Calculated properties

MnFeSn (space group Cmcm, orthorhombic) by r2SCAN meta-GGA → bulk modulus 100 GPa
Sc₃Mg₂Ga₄ (space group C2/m, monoclinic) by r2SCAN meta-GGA → bulk modulus 72 GPa
InMoF₆ (space group R3̄, rhombohedral) by r²SCAN+U → bulk modulus 24 GPa
Ca₂MgPd₃Sb₄ (space group P4̄m2, tetragonal) by r2SCAN meta-GGA → bulk modulus 76 GPa